According to PBEsol, MnPd₂Li (Fm3̄m) has an average volume per atom of 14 Å³ per atom.
At the HSE06 level, CoZr₄N₅ (I4/m) (AFM, alternating (001) planes) shows an average volume per atom of 12 Å³ per atom.